{"formula": "Ca₃Se₂Te", "sg": "P3̄m1", "case": "3 GPa", "xc": "HSE06", "volume [Å³/atom]": 26.7}
{"formula": "BaNiRhGe₂", "sg": "I4̄m2", "xc": "r2SCAN", "resistivity from phonons at 300 K (in the basal plane) [μΩ cm]": 34.62, "resistivity from phonons at 300 K (along c) [μΩ cm]": 106.6, "electron-phonon coupling constant λ": 0.455, "electrons' mean free path at 300 K [nm]": 4.245}
{"formula": "NaLiSrSiO4", "sg": "I-4", "case": "-3% biaxial strain in the (001) plane", "xc": "r2SCAN", "remark": "without LO-TO splitting", "top optical phonon [cm-1]": 895}
{"formula": "Ba₃In₂O₆", "sg": "I4/mmm", "case": "biaxially strained by -2% in the (110) plane", "xc": "r2SCAN", "remark": "without LO-TO splitting", "top optical phonon [cm-1]": 595}